Calculated properties

| Formula | Space group | Case | Theory | Theoretical Kane parameter Ep for the transition across the lowest direct bandgap [eV] |
|---|---|---|---|---|
| Ba2SnP2F2 | P-4m2 | gap: HSE06, wavelength: 589, thickness: 500 | r2SCAN | 0.38 |